Simulation summary

| Crystal | Symmetry | System | Functional | Remark | Result |
|---|---|---|---|---|---|
| a-SiO₂ (4.1 OH/nm²) | - | band of the Si-O stretch of OH bonded to Si (mixed with the motion of the slab's own bonds; the lower in wavenumber of 2 such; one mode per cell) at the reacting site before the step O-H* + O-SiH3* → (O)2SiH2* + H2 (earlier: SiH3(NiPr2) binds at O-H and loses NiPr2 as HNiPr2), cell area 1.5 nm² | DFT-PBEsol | one small patch, and a learned potential made the glass | average length of the stretching bonds 1.641 Å |
| Si(110):F (1 F per top Si) | - | etch step (*Si)(*SiF)2SiF + H2O(g) + H2O(g) → (*Si)(*SiF)2Si(OH) + HF(g) + H2O(g) (H2O replacing F, with a second H2O as the proton's relay), 1.25 nm² surface cell | rev-vdW-DF2//r2SCAN+rVV10 | not checked against measurements | co-adsorption energy of the two reactant molecules (negative if bound) -1.04 eV; net energy change from isolated reactants to isolated products 0.18 eV; reaction energy ΔEr (free reactants to adsorbed products, desorption excluded) -0.29 eV; total desorption energy of the two gaseous products 0.47 eV |
| tetragonal (P42/nmc) ZrO₂:Pr with Pr at a cation-site fraction of 6.25% and compensating V_O at an O-site fraction of 1.56% | - | zero pressure, one Zr₃₀Pr₂O₆₃ SQS | DFT-r2SCAN | the same calculation in r2SCAN+rVV10 missed its lab check | average low-frequency dielectric constant at constant strain 57.9; smallest principal component of the clamped static dielectric tensor 20.4; intermediate principal static dielectric constant (strain-clamped) 72.1; greatest principal value of the static relative permittivity tensor at zero strain change 81.1 |
| amorphous indium gallium zinc oxide with an atomic ratio of In:Ga:Zn = 1:1:4 | - | O atom (bonded to 4 Zn; 3.90 Å from the defect) at interstitial H (charge -1; as H on metal; nearest metals Zn at 1.7 Å, Zn at 1.7 Å, In at 2.8 Å, Ga at 3.0 Å and Zn at 3.4 Å) | HSE06 on r2SCAN geometries | such values missed their lab check; a learned potential made the glass; usually not the lowest form at this charge; the sign means little, as η is near 1 | electric quadrupole coupling constant C_Q of the O-17 nucleus 3.56 MHz |
| InGaZnO₄ (amorphous) | - | O atom (neighbours Zn at 1.94 Å (which has 5 O), Ga at 1.95 Å (5 O), Ga at 2.02 Å (5 O), Zn at 2.08 Å (5 O)), undefected host, quenched structure no. 6, broadening width 1 eV, energies corrected to reproduce the experimental peak in ZnO | r2SCAN with half a core hole | not checked against measurements; a learned potential made the glass | X-ray absorption cross-section σ at O K-edge peak 1 of 2 1.28 Mb; O K-edge absorption cross section at the 2nd of 2 peaks 1.11 Mb |
| amorphous HfO₂ surface with an OH density of 6.7 nm⁻² | - | HfCl4 adsorbed on a full inhibitor layer of butylphosphonic acid (bound by BuPO3H2 + OH* → PC4H10O3* + H2O; 3.3 per nm²), less one molecule per cell,, in-plane cell area 1.19 nm², pressure of the gas 10 Pa | transition-state theory on rev-vdW-DF2//r2SCAN+rVV10 | not checked against measurements; one patch of a glass that a learned potential made; with estimated vibrations | log10(θ) at adsorption-desorption equilibrium for the intact molecule, 250 °C, reactions ignored -0.2 |
| Ga₂O₃ (amorphous) | - | O atom (bonded to 3 Ga; 3.93 Å from the defect) at interstitial H (charge -1; as a hydroxyl; nearest metals Ga at 2.4 Å, Ga at 2.4 Å, Ga at 2.8 Å, Ga at 3.0 Å and Ga at 3.3 Å) | LAK on r2SCAN geometries | such values missed their lab check; a learned potential made the glass; metals trap two of the electrons, and in HSE06 such forms are almost never as stable as charge +1; includes a lasting rearrangement of the glass | electric quadrupole coupling constant C_Q of the O-17 nucleus 6.35 MHz |
| Gd,Ti-codoped polar orthorhombic (Pca2_1) HfO₂ with Gd on 12.5% and Ti on 6.25% of the cation sites and compensating vacancies on 3.12% of the O sites | - | zero stress, single Hf₂₆Gd₄Ti₂O₆₂ SQS, single domain, axis 1 ∥ long axis, axis 3 ∥ P (fluorite reference) | r2SCAN+rVV10 | not checked against measurements; the polar phase is strongly distorted | C11 366 GPa; C22 394 GPa; C33 394 GPa; C23 133 GPa; C13 115 GPa; C12 149 GPa |
| the reaction CH3C(CH)CHC(C)CH2* → CH3C(C)CHC(C)CH2* + H* on Ru(10-15) | - | - | harmonic transition-state theory on optB88-vdW//rev-vdW-DF2 | the same calculation in rev-vdW-DF2 missed its lab check on barriers | log10 kf(200 °C) in s⁻¹ 7.5; log10 kf(300 °C) in s⁻¹ 8.5; log10 kf(400 °C) in s⁻¹ 9.2; common logarithm of the rate constant of the back reaction in s⁻¹ per site, at 300 °C and unit coverages -0.3 |
| polar Pca2₁ HfO₂ containing Ca on 3.12% of cation sites together with compensating O-site vacancies on 1.56% of O sites | - | Hf₃₁CaO₆₃ SQS (one configuration), (111) film, in-plane strain +3% biaxial, single domain, long axis labelled 1, polarization axis labelled 3 with its sense taken from the fluorite parent | DFT (LDA) | not checked against measurements | C11 295 GPa; C22 383 GPa; C33 386 GPa; C23 120 GPa; C13 87 GPa; C12 115 GPa |
| TiN(100), bare before modification, with each of 11.2 N per nm² replaced by 2 O | - | reaction N(surface) + O2(g) → 2 O(surface) + 1/2 N2(g), 0.71 nm² surface cell | rev-vdW-DF2//r2SCAN+rVV10 | not checked against measurements; a rebuilt layer, which a real surface needn't reach | mean ΔE_rxn from zero up to this coverage -6.08 eV |
| Zn(C₂H₄)(C₂H₅) + H₂O abstraction channel of the gas-phase Zn(C₂H₅)₂ + OH reaction | - | - | transition-state theory with Eckart tunneling on PW6B95-D3(BJ)//ωB97X-D3(BJ) | in ωB97M-V at 300 °C it's limited by collisions, so only an upper bound; overstated, as the saddle lies below the reactants | log10 of the bimolecular rate constant in cm³/(molecule·s) at 100 °C (high-pressure limit) -9.2; log10 of the bimolecular rate constant in cm³/(molecule·s) at 200 °C (high-pressure limit) -9.2; log10 of the bimolecular rate constant in cm³/(molecule·s) at 300 °C (high-pressure limit) -9.2; log10 of the bimolecular rate constant in cm³/(molecule·s) at 400 °C (high-pressure limit) -9.1 |
| reaction Rh(EtCp)(cod)* → Rh(cyclo[CH2CH2CHCHCH2CHCHCH])(EtCp)* + H* on Rh(211) | - | cod: 1,5-cyclooctadiene | optB88-vdW//rev-vdW-DF2 | the same calculation in rev-vdW-DF2 missed its lab check; the barrier may be far too high, as the path may not begin at the reactant's lowest pose | forward activation barrier from the adsorbed reactant 0.83 eV; apparent activation barrier, referenced to the gas-phase reactant -2.34 eV |
| gas-phase dissociative electron attachment e⁻ + MoCpH(CO) → MoCpH⁻ + CO | - | - | PBE0-D3(BJ)//ωB97X-D3(BJ) | not checked against measurements | Eth (thermochemical, 0 K) 1.07 eV |
| orthorhombic Ga₂Rh₅As | Pbam | r2SCAN-relaxed structure, c < a < b | r2SCAN with spin–orbit coupling + Boltzmann transport with a constant mean free path | the same calculation in r2SCAN missed its lab check | apparent carrier conc. n_Hall at 295 K (from magnitude of avg. RH) 7.96 ×10²² cm⁻³; μ_Hall/ℓ (T = 295 K, MFP ℓ in nm) 0.422 cm² V⁻¹ s⁻¹ |
| loss of one H atom from adsorbed C₂H₅ to the surface, forming CH₃CH* and H*, on Al-terminated Al₃Ti(110) | - | - | harmonic transition-state theory on rev-vdW-DF2 | this method missed its lab check on barriers | log10 kf(200 °C) in s⁻¹ 3.0; log10 kf(300 °C) in s⁻¹ 4.6; log10 kf(400 °C) in s⁻¹ 5.7; common logarithm of the rate constant of the back reaction in s⁻¹ per site, at 300 °C and unit coverages 6.3 |